## K4CuAgSbBi (Cm)
DFT-r2SCAN results
avg. distance from Cu to its 3 NNs: 2.701 Å
avg. distance from Ag to its 3 NNs: 2.820 Å

## ordered Hg0.5Zn0.5SnSb2 (Ama2)
DFT-PBEsol results
calculated band gap E_g: 0.00 eV